Computed values

The reaction SiH2Cl2(g) + NH2* → NH(SiH2Cl)* + HCl(g) (exchange with a surface group; the molecule's Si atom gives one of its own H atoms to the leaving group, and takes the surface's) at a surface Al atom on AlN(0001) surface, elsewhere covered by H (H on three top atoms in four, a neighbouring Al bears H, 1.00 nm² cell) was studied in r2SCAN+rVV10 (remark: the surface rearranged as it relaxed), where its product bond length r(Si–N) for the newly formed bond equals 1.67 angstrom and its product bond length r(Si–H) for the newly formed bond equals 1.47 angstrom.